## monoclinic Cu2Ga2STe3 (C2), Te vacancy (VTe), at (0, 0.73, 0), Wyckoff 2a
HSE06 hybrid DFT results
remark: further charges may be stable
transition level above valence band (+2/0): 0.11 eV
transition level below conduction band (+2/0): 1.37 eV
transition level above valence band (0/-1): 0.98 eV
transition level below conduction band (0/-1): 0.50 eV
transition level above valence band (-1/-2): 1.02 eV
transition level below conduction band (-1/-2): 0.46 eV

## rhombohedral InTe (R-3m), Br substitutional on Te (BrTe), at the allowed chemical potentials that minimize its formation energy
r2SCAN+rVV10 with HSE06 band edges results
formation energy with Fermi level in mid gap: 0.85 eV

## zinc-blende AsGa, Si–vacancy complex (SiGa–VAs)
HSE06 hybrid DFT results
remark: Si_Ga–v_As can rearrange into a lower defect
net spin moment (charge +2): 0 μB
net spin moment (charge 0): 0 μB

## cubic AlAs8In7 (F-43m), In-on-Al antisite defect (InAl), at the allowed chemical potentials that minimize its formation energy
r2SCAN+rVV10 with HSE06 band edges results
remark: Its formation energy is below zero at every Fermi level, so either the crystal takes up this defect in bulk, or a competing phase that would limit it isn't listed
formation energy with Fermi level at valence band top (charge 0): -0.17 eV

## monoclinic Al2O4Sr, interstitial Al (Al_i), at the allowed chemical potentials that minimize its formation energy
r2SCAN with HSE06 band edges results
remark: further charges may be stable
formation energy with Fermi level at valence band top (charge +3): -9.28 eV
formation energy with Fermi level at valence band top (charge +2): -5.30 eV
formation energy with Fermi level at valence band top (charge +1): -1.35 eV

## hexagonal Co12Hf2P7 (P-6), (11-20) facet, top layer CoP, then P and, on the other side, top layer Co, then Hf2P, Co, CoP and CoP
r2SCAN meta-GGA results
mean surface energy: 2.44 J/m²
mean tensile surface stress averaged over directions: 1.3 N/m

## HfRhGa (P-62m), (11-21) surface, ending in Rh over Ga
r2SCAN meta-GGA results
work function: 4.49 eV

## wurtzite AlN (P6_3mc), C–vacancy complex (CN–VAl)
HSE06 hybrid DFT results
remark: C_N–v_Al(0) can rearrange into a lower defect; C_N–v_Al can rearrange into a lower defect
metastable transition level above valence band (+1/0): 2.01 eV
metastable transition level below conduction band (+1/0): 3.59 eV
metastable transition level above valence band (0/-1): 2.77 eV
metastable transition level below conduction band (0/-1): 2.83 eV

## orthorhombic Ba2CaF6 (Immm), (001) facet, top layer half a plane of CaF2, then 2 F
r2SCAN meta-GGA results
outer atoms move out from slab middle (Ca): -0.26 Å
outer atoms move out from slab middle (F): -0.02 Å

## TiV2N (P4/nmm), (001) surface, ending in TiN over V
r2SCAN meta-GGA results
moment within spheres of topmost atoms (V): 1.15 μB

## GaLiO6Si2 clinopyroxene (C2/c), Ga-on-Si antisite defect (GaSi)
r2SCAN with HSE06 band edges results
remark: The perfect crystal gains by a distortion that a defect or a carrier set off in another calculation, so it is probably unstable at 0 K, and these numbers are for the undistorted form
zero phonon line (electron capture at charge 0): 5.06 eV
relaxation energy (electron capture at charge 0): 1.26 eV
mean phonon energy (electron capture at charge 0): 64 meV
lower bound on the Huang Rhys factor (electron capture at charge 0): 19.7
classical barrier to nonradiative capture (electron capture at charge 0): 2.88 eV
emission peak if radiative (electron capture at charge 0): 3.80 eV

## Cu2AlBSe4 (I-4), Si on B's site, in the growth that favours it most
r2SCAN with HSE06 band edges results
formation energy with Fermi level at valence band top (charge +1): 0.10 eV
formation energy with Fermi level at valence band top (charge 0): 2.16 eV
formation energy with Fermi level at valence band top (charge -1): 3.57 eV
formation energy with Fermi level at valence band top (charge -2): 6.65 eV
formation energy with Fermi level at valence band top (charge -3): 9.13 eV

## V5Ge3 (I4/mcm), (110) surface, ending in half a plane of Ge over 2 V
r2SCAN meta-GGA results
work function: 4.75 eV

## orthorhombic Co13Ga3 (Amm2), (011) facet, top layer Co3Ga, then 4 Co and, on the other side, top layer Co2Ga2, then 4 Co
r2SCAN meta-GGA results
mean surface energy: 1.97 J/m²
mean tensile surface stress averaged over directions: 2.2 N/m

## orthorhombic Na2S2O6·2H2O (Pnma), (010) facet, top layer H, then H (out of NaH), O, Na (out of NaH) and 2 O, from the bulk band edges
HSE06 hybrid DFT results
electron affinity: -0.99 eV

## tetragonal FePt2Zn (P4/mmm), (100) facet, top layer FeZn, then 2 Pt and, on the other side, top layer 2 Pt, then FeZn
r2SCAN meta-GGA results
mean surface energy: 2.06 J/m²
mean tensile surface stress averaged over directions: 1.2 N/m

## hexagonal Ba3O9Te2 (P6_3/mmc), C substitutional on O (CO), 6h site at (0.86, 0.71, 0.25)
DD-RSH-CAM results
transition level above valence band (+4/+2): 3.02 eV
transition level below conduction band (+4/+2): 3.29 eV

## ZrxMo1−xS2 (x = 0.762) (P-3m1), random alloy
r2SCAN+rVV10 results
energy of formation: -1.50 eV/atom

## CuMg2AlSe4 (I-42m), Cu vacancy
DD-RSH-CAM results
remark: further charges may be stable
transition level above valence band (0/-1): 1.62 eV
transition level below conduction band (0/-1): 2.07 eV

## Si-I, Ga–N complex (GaSi–NSi)
HSE06 hybrid DFT results
net spin moment (charge 0): 0 μB

## hexagonal AlLa3S7Zn (P6_3), (0001) facet, top layer Al, then 3 S (out of 4 S) and Zn and, on the other side, top layer S (out of 4 S), then 3 La
r2SCAN meta-GGA results
mean surface energy: 0.64 J/m²
mean tensile surface stress averaged over directions: 0.5 N/m

## tetragonal AlBaGaTe4 (P4/nbm), Mg substitutional on Ga (MgGa), at the allowed chemical potentials that minimize its formation energy
r2SCAN+rVV10 with HSE06 band edges results
remark: further charges may be stable
formation energy with Fermi level at valence band top (charge 0): 0.99 eV
formation energy with Fermi level at valence band top (charge -1): 1.37 eV

## zincite (OZn), S–S complex (SO–SO)
r2SCAN meta-GGA results
binding energy (positive if they attract) (S_O(0) + S_O(0) → S_O–S_O(0)): -0.08 eV

## cubic B12U (Fm-3m), (111) facet, top layer 3 B, then U
r2SCAN meta-GGA results
work function: 4.70 eV
measured: B12U (Fm-3m): work function 2.96 eV (298 K)